Crystal & Space group & System & Functional & Remark & Result \\
\hline
V$_{2}$Rh$_{3}$ & Immm & (001) surface, 6.9 Å thick film & GGA-PBEsol & - & DOS near E$_{F}$ (about ±0.2 eV) 1.254 states/eV per atom \\
MgYAu$_{2}$Zn$_{2}$ & P-3m1 & cadmium dopant on a zinc site, 1 in every 12 substituted & r²SCAN+SOC & doubtful: it includes the strain energy of another functional's geometry & ΔE$_{sub}$ 0.40 eV \\
Sc$_{3}$Cu$_{2}$Zn$_{3}$ & P-62m & neutral zinc monovacancy, 24-site supercell & HSE12 & - & DOS near E$_{F}$ (about ±0.4 eV) 0.517 states/eV per atom \\
MoO$_{3}$ (molybdenum trioxide) & P1 & neutral oxygen monovacancy (site 12 of 12), Mo-rich case, periodic cell with 32 atoms & HSE06 & doubtful: it includes the strain energy of another functional's geometry & defect formation energy 0.26 eV \\
Lu$_{2}$BiO$_{2}$ & I4/mmm & - & r²SCAN & - & formation enthalpy -2.87 eV/atom \\
Sr$_{2}$PdAg$_{3}$Sb$_{4}$ & P-4m2 & neutral palladium monovacancy, 40-atom supercell, referenced to the pure elements & HSE06 & doubtful: it includes the strain energy of another functional's geometry & defect formation energy 1.43 eV \\
Sr$_{2}$Mg$_{4}$SnGe$_{3}$ & P-4m2 & neutral magnesium monovacancy (site 2 of 3), 30-site supercell & rev-vdW-DF2 & - & DOS near E$_{F}$ (about ±0.4 eV) 0.353 states/eV per atom \\
La$_{2}$Zn$_{2}$AsSbO$_{2}$ & P4mm & indium dopant on a zinc site, 1 in every 8 substituted & HSE06 & doubtful & ΔE$_{sub}$ 1.45 eV \\